Simulation summary

Task: estimate the r²SCAN on r²SCAN+rVV10 geometries result for a C atom (in C12H33N4Ti; bonded to 3 H and C; one of 4 alike) of reacted Ti(NEtMe)4 (turned into C12H33N4Ti (with H from the slab, on O)) on (101)-oriented α-cristobalite SiO2 with a single-silanol surface concentration of 4.9 × 10¹⁴ cm⁻² (coverage 0.61 per nm²) (remark: other products may be lower).
Answer: initial-state Bader charge of C (no core hole) 0.00 e, Bader charge of C with the core hole (hole charge included) -1.08 e, extra electrons in the adsorbate's Bader volumes with the core hole relative to the ground state (overestimate of charge transfer) 0.07 and range (max − min) of C 1s shifts over like atoms in the initial-state approximation 0.24 eV

Q: What does r²SCAN on r²SCAN+rVV10 geometries give for a C atom (in C2H5O; bonded to 2 H, O and C) of reacted MeCHO (turned into C2H5O (with H from the slab, on Ru)) on Ru(0001), with a full layer of H in fcc hollows (coverage 0.99 per nm²) (remark: other products may be lower)?
A: The initial-state Bader charge of C (no core hole) is 0.45 e, the Bader charge of C with the core hole (hole charge included) is -0.60 e and the extra electrons in the adsorbate's Bader volumes with the core hole relative to the ground state (overestimate of charge transfer) is 0.44.

Q: What does r²SCAN on r²SCAN+rVV10 geometries give for a C atom (in C2H5Zn; bonded to 3 H and C) of reacted ZnEt2 (split into C2H5Zn (on Cu) and C2H5 (on Cu)) on bare Cu(111) surface (coverage 0.67 per nm²) (remark: other products may be lower)?
A: The initial-state Bader charge of C (no core hole) is 0.03 e, the Bader charge of C with the core hole (hole charge included) is -1.10 e and the extra electrons in the adsorbate's Bader volumes with the core hole relative to the ground state (overestimate of charge transfer) is 0.50.

Task: estimate the r²SCAN on r²SCAN+rVV10 geometries result for a C atom (bonded to 3 H and C; 2.7 Å above the adsorbate-free surface's top heavy atom) of intact adsorbed AlEt3 on bare, unpassivated (001) surface of the C54 polymorph of TiSi2 (coverage 0.64 per nm²) (remark: the thin slab distorts; the surface is metastable, as it has a lower form).
Answer: initial-state Bader charge of C (no core hole) -0.05 e, Bader charge of C with the core hole (hole charge included) -1.10 e and extra electrons in the adsorbate's Bader volumes with the core hole relative to the ground state (overestimate of charge transfer) 0.38

Task: estimate the r²SCAN result for C on N's site next to a vacancy of B in BN [F-43m] (charge -2, atom: C with 3 B at 1.55 Å, part of the defect).
Answer: ground-state partial charge on carbon from Bader analysis -1.61 e

Q: What does r²SCAN on r²SCAN+rVV10 geometries give for a C atom (bonded to 3 H and N; C-N 1.47 Å) of intact adsorbed Sn(NMe2)4 on bare amorphous InGaZnO4 (coverage 0.86 per nm²) (remark: one small patch, and a learned potential made the glass)?
A: The initial-state Bader charge of C (no core hole) is 0.39 e, the Bader charge of C with the core hole (hole charge included) is -0.80 e and the extra electrons in the adsorbate's Bader volumes with the core hole relative to the ground state (overestimate of charge transfer) is 0.18.

Q: What does r²SCAN on r²SCAN+rVV10 geometries give for a C atom (in C2H6AlO3; bonded to 2 H, O and Al) of the adsorbed product of the step O-AlMe2* + O3 → O-AlMe(CH2-OOOH)* (earlier: AlMe3 monomer binds at O-H and loses Me as CH4) on hydroxylated α-Al2O3(0001) surface with 15.3 bridging OH groups per nm² (coverage 0.73 per nm²) (remark: the product may have lower forms)?
A: The initial-state Bader charge of C (no core hole) is -0.12 e, the Bader charge of C with the core hole (hole charge included) is -0.78 e and the extra electrons in the adsorbate's Bader volumes with the core hole relative to the ground state (overestimate of charge transfer) is 0.12.

Task: estimate the r²SCAN on r²SCAN+rVV10 geometries result for a C atom (bonded to 3 H and N; one of 4 alike) of intact adsorbed SiMe2(NMe2)2 on Mo(110)-(2×1) with 0.5 ML of O in threefold hollow sites (coverage 0.89 per nm²).
Answer: initial-state Bader charge of C (no core hole) 0.29 e, Bader charge of C with the core hole (hole charge included) -0.80 e, extra electrons in the adsorbate's Bader volumes with the core hole relative to the ground state (overestimate of charge transfer) 0.36 and range (max − min) of C 1s shifts over like atoms in the initial-state approximation 0.23 eV

Task: estimate the r²SCAN on r²SCAN+rVV10 geometries result for a C atom (in C5H9O2; bonded to 2 C and O) of reacted acetylacetone (enol) (turned into C5H9O2 (with H from the slab, on Si)) on H-terminated Si(110) (one H per top-layer Si atom) (coverage 0.80 per nm²) (remark: other products may be lower).
Answer: initial-state Bader charge of C (no core hole) 0.30 e, Bader charge of C with the core hole (hole charge included) -0.61 e and extra electrons in the adsorbate's Bader volumes with the core hole relative to the ground state (overestimate of charge transfer) 0.14

Task: estimate the r²SCAN on r²SCAN+rVV10 geometries result for a C atom (in CH3; bonded to 3 H, and to Si of the surface; one of 3 alike) of reacted InMe3 (split into In (on N) and 3 × CH3 (on Si)) on clean β-Si3N4(0001) surface (coverage 0.67 per nm²) (remark: the surface is metastable, as it has a lower form; other products may be lower).
Answer: initial-state Bader charge of C (no core hole) -0.70 e, Bader charge of C with the core hole (hole charge included) -1.41 e and extra electrons in the adsorbate's Bader volumes with the core hole relative to the ground state (overestimate of charge transfer) 0.28

Task: estimate the r²SCAN on r²SCAN+rVV10 geometries result for a C atom (bonded to H, N and C; one of 2 alike) of intact adsorbed pyridine on fluorinated m-HfO2(-111) slab with 18.3 F atoms per nm² of surface (coverage 0.76 per nm²) (remark: the surface is metastable, as it has a lower form; a bond of the surface opens).
Answer: initial-state Bader charge of C (no core hole) 0.54 e, Bader charge of C with the core hole (hole charge included) -0.69 e and extra electrons in the adsorbate's Bader volumes with the core hole relative to the ground state (overestimate of charge transfer) 0.12

Task: estimate the r²SCAN result for a N_i center in 4H-SiC (4H polytype, charge -1, atom: C with 1 N at 1.43 Å and 3 Si at 1.84 Å, 1.4 Å from the defect).
Answer: ground-state partial charge on carbon from Bader analysis -1.65 e and Δq_Bader(C) relative to the pristine bulk 1.08 e

Q: What does r²SCAN on r²SCAN+rVV10 geometries give for a C atom (in C4H12HfN2; bonded to 3 H and N; C-N 1.46 Å) of the adsorbed product of the step Hf(NMe2)3* → Hf(NMe2)2* + NMe2* (earlier: Hf(NMe2)4 dissociates at its bond to NMe2) on wurtzite (B4) ZnO with a bare (10-10) surface (coverage 0.75 per nm²) (remark: the product may have lower forms)?
A: The initial-state Bader charge of C (no core hole) is 0.34 e, the Bader charge of C with the core hole (hole charge included) is -0.78 e and the extra electrons in the adsorbate's Bader volumes with the core hole relative to the ground state (overestimate of charge transfer) is 0.19.

Task: estimate the r²SCAN on r²SCAN+rVV10 geometries result for a C atom (in C5MoO5; bonded to O and Mo; C-O 1.14 Å, C-Mo 2.00 Å; one of 2 alike) of reacted Mo(CO)6 (split into C5MoO5 (on Ir and O) and CO (on Ir)) on Ir(111) with a quarter monolayer of O adsorbed at fcc hollows in a (2×2) pattern (coverage 0.98 per nm²) (remark: other products may be lower).
Answer: initial-state Bader charge of C (no core hole) 0.95 e, Bader charge of C with the core hole (hole charge included) 0.34 e, extra electrons in the adsorbate's Bader volumes with the core hole relative to the ground state (overestimate of charge transfer) 0.94 and range (max − min) of C 1s shifts over like atoms in the initial-state approximation 0.16 eV

Q: What does r²SCAN on r²SCAN+rVV10 geometries give for a C atom (bonded to 2 C and N) of intact adsorbed aniline on bare AlN(10-10) (coverage 1.08 per nm²)?
A: The initial-state Bader charge of C (no core hole) is 0.22 e.

Q: What does r²SCAN give for C trapped at a vacancy of Si in Ni3Si [Pm-3m] (C next to 4 Ni)?
A: The C Bader charge is -0.66 e and the Bader atomic volume of carbon is 9.2 Å^3.

Task: estimate the r²SCAN on r²SCAN+rVV10 geometries result for a C atom (in C2H6Al; bonded to 3 H and Al) of reacted AlHMe2 (split into C2H6Al (on Rh) and H (on Rh)) on bare Rh(111) (coverage 1.01 per nm²) (remark: other products may be lower).
Answer: initial-state Bader charge of C (no core hole) -0.71 e, Bader charge of C with the core hole (hole charge included) -1.36 e and extra electrons in the adsorbate's Bader volumes with the core hole relative to the ground state (overestimate of charge transfer) 0.55

Task: estimate the r²SCAN on r²SCAN+rVV10 geometries result for a C atom (bonded to H and 2 C) of intact adsorbed acetylacetone (enol) on pristine MgO(100) (coverage 0.71 per nm²) (remark: at best metastable, as a reacted form is lower).
Answer: initial-state Bader charge of C (no core hole) -0.10 e

Task: estimate the r²SCAN on r²SCAN+rVV10 geometries result for a C atom (bonded to 2 H and 2 C; 3.2 Å above the adsorbate-free surface's top heavy atom) of intact adsorbed butanal on pristine TiN(100) (coverage 0.86 per nm²).
Answer: initial-state Bader charge of C (no core hole) 0.01 e

Task: estimate the r²SCAN on r²SCAN+rVV10 geometries result for a C atom (bonded to 3 H and N; one of 4 alike) of intact adsorbed SiMe2(NMe2)2 on monoclinic ZrO2(-111) hydroxylated to 4.5 bridged OH groups/nm² (coverage 0.75 per nm²) (remark: a bond of the surface opens).
Answer: initial-state Bader charge of C (no core hole) 0.25 e, Bader charge of C with the core hole (hole charge included) -0.80 e, extra electrons in the adsorbate's Bader volumes with the core hole relative to the ground state (overestimate of charge transfer) 0.13 and range (max − min) of C 1s shifts over like atoms in the initial-state approximation 0.32 eV

Q: What does r²SCAN on r²SCAN+rVV10 geometries give for a C atom (bonded to 3 H and C, and to Ru of the surface) of intact adsorbed acetylacetone (enol) on pristine RuAl(110) (coverage 1.00 per nm²)?
A: The initial-state Bader charge of C (no core hole) is -0.04 e, the Bader charge of C with the core hole (hole charge included) is -1.11 e and the extra electrons in the adsorbate's Bader volumes with the core hole relative to the ground state (overestimate of charge transfer) is 0.64.